Calculated properties

Q: What does ωB97M-V/SMD//B3LYP-D4 give for the aqueous cleavage of the Si-N bond of Si(NHSiH3)2(OH)-NHSiH3 (a cluster model of silicon nitride) by water (helped by NH4⁺) (3 further explicit waters, etchant at 1 mol/L, associative path) (remark: this method missed its lab check; in ωB97M-V/SMD it lies below a neighboring minimum, so is no barrier from that side)?
A: The free energy of the second transition state (Si–N bond breaking) relative to the isolated reactants at 25 °C is 36.1 kJ/mol.

Task: estimate the r²SCAN ΔSCF result for interstitial Ga in β-Ga2O3 (C2/m) (charge +1, atom: Ga with 4 O at 1.79 to 1.93 Å, 2.7 Å from the defect) (remark: such values missed their lab check, which had only other elements).
Answer: Ga 2p core-level shift relative to the same site in the perfect crystal 0.54 eV, Ga 2p BE shift referenced to the mean over Ga sites in the pristine host 0.58 eV, Ga 2p BE shift due to initial-state effects, relative to the same lattice site in the pristine bulk 0.66 eV and core-hole screening component of the gallium 2p XPS chemical shift vs. the same crystallographic site in the defect-free crystal -0.12 eV

Task: estimate the r²SCAN result for heavily doped β-Ga2O3 (C2/m) in which W occupies 1.67% of the Ga positions (N_W = 6.3×10²⁰ cm⁻³) (periodic array of neutral dopants, site beside 6 O, at the undoped r2SCAN lattice, site symmetry m, no spin-orbit coupling) (remark: not checked against measurements; dopant states pin the Fermi level, so the carrier count is an estimate).
Answer: calculated mean energy of the majority-spin W d level in the gap (above the valence band edge) 2.82 eV, calculated bottom of the majority-spin W d level in the gap (above the valence band edge) 2.80 eV, calculated top of the majority-spin W d level in the gap (above the valence band edge) 2.82 eV, filling of the majority-spin W d level in the gap 100 % and share on W of the majority-spin W d level in the gap 79 %

Task: estimate the ωB97M-V//r²SCAN+rVV10 result for bis(2,4-dimethylpentadienyl)ruthenium adsorbed on amorphous Ta2O5 with 4.7 OH/nm² (1.27 nm² cell) (remark: not checked against measurements; one patch of a glass that a learned potential made; the slab has a lower form).
Answer: non-dissociative adsorption energy (negative if bound) -1.49 eV